First-principles data

the TiNb₃O₆ (112̄0)/LaNbO₄ (110) heterojunction, lattice match 2 was studied in r2SCAN+rVV10 with HSE06 band edges, where its valence offset (film less substrate) equals 1.24 eV and its conduction offset (film less substrate) equals -2.67 eV.
Within r2SCAN+rVV10, the Ag₂BaGeS₄ (100)/RbTmS₂ (0001) interface is found to have a work of separation of 0.221 J/m², a shortest distance across of 3.53 Å and an interface dipole of 2.19 eV.
Within r2SCAN+rVV10, the CaMg₂Bi₂ (011̄1)/InGaSb₂ (001) [zincblende (100)] interface, lattice match 2 is found to have a work of separation of 0.704 J/m², a shortest distance across of 2.84 Å and an interface dipole of 0.589 eV.
P6422 TaSi2(10-10) on I-4 BAsO4(100) was studied in r2SCAN+rVV10, where its shortest distance across equals 1.66 Å and its interface dipole equals -3.03 eV.
Within r2SCAN+rVV10, the NbSe₂ (0001)/Ag₃PSe₄ (110) interface is found to have a shortest distance across of 2.57 Å and an interface dipole of 0.359 eV.
a vertical CaFI/ZrSeS heterostructure of monolayers was studied in r2SCAN+rVV10 with HSE06 band edges (remark: this method failed a lab check: barrier for holes), where its hole barrier from the lower sheet into the upper equals 0.764 eV.
BeNi on amorphous Al2O3 was studied in r2SCAN with HSE06 band edges (remark: a learned potential made the glass; doubtful), where its hole barrier equals 4.40 eV.
Within r2SCAN+rVV10, Au(111) on WO3(010) (monoclinic tungsten trioxide structure) (remark: this method failed a lab check: a work of adhesion's change between two substrates) is found to have a work of separation of 0.400 J/m², a work of adhesion (at most twice the metal's surface energy) of 0.401 J/m² and a contact angle of 132 degrees.
Within r2SCAN+rVV10, the Nb₂O₅ (001)/Ag₂GeS₃ (100) interface is found to have a work of separation of 0.233 J/m², a shortest distance across of 2.57 Å and an interface dipole of -0.00632 eV.
The (11-20) surface of Zn4Se3S in R3m was studied in r2SCAN, where its surface energy equals 0.43 J/m².
Within r2SCAN+rVV10, the Sc₅Si₃ (0001)/Cu (100) interface, lattice match 2 is found to have a work of separation of 3.06 J/m², a shortest distance across of 2.30 Å and a contact potential of -1.86 eV.
Within r2SCAN+rVV10, the TiS₃ (101̄)/hexagonal MoTe₂ (0001) interface is found to have a work of separation of 0.356 J/m², a shortest distance across of 3.46 Å and an interface dipole of 0.194 eV.